Calculated properties

MACE-MPA-0 (machine-learned potential) predicts that hexagonal Hg9Fe2K (P6/mmm, hexagonal) has a shear modulus (Hill average) of 7.74 GPa, a Young's modulus (Hill average) of 21.20 GPa, an elastic constant C11 of 44.46 GPa, an elastic constant C12 of 35.19 GPa, an elastic constant C13 of 17.93 GPa and an elastic constant C33 of 28.82 GPa.
RPBE predicts that cubic double perovskite TaGaSr2O6 (+2% biaxial strain in the (110) plane) has a theoretical band gap of 3.9 eV.
PBE predicts that a nanosheet of SnS2 (+0.75% biaxial strain in its plane) has a lowest optical phonon at the zone centre (negative if imaginary) of 186.1 cm⁻¹.
HSEsol predicts that trigonal ZnCdO2 (P3m1, trigonal) (on the lattice of MgZnO2) has a theoretical band gap of 1.4 eV.
PET-OMAD-S (machine-learned potential) predicts that orthorhombic NbTiZrN3 (Imm2, orthorhombic) (-2.25% uniaxial strain along [100], other dimensions held) has an energy relative to the unstrained cell of 7.191 meV/atom and a uniaxial stress, positive in tension of -10.05 GPa.
PBEsol gives orthorhombic AlGa4As5 (Imm2, orthorhombic) (-2.25% uniaxial strain along [100]) a hole mass (harmonic mean over directions) of 0.099 m_e, an energy relative to the unstrained cell of 4.142 meV/atom and a uniaxial stress, positive in tension of -2.589 GPa.
PBEsol predicts that chalcopyrite GaCuSe2 (+1% uniaxial strain along [001], other dimensions held) has a lowest optical phonon at the zone centre (negative if imaginary) of 64.62 cm⁻¹.
PBE gives triclinic Zr3HfO8 (P1, triclinic) (-1.5% uniaxial strain along [001]) a longest distance from Hf to its first shell of neighbours of 2.245 Å and a mean transverse strain of 0.328 %.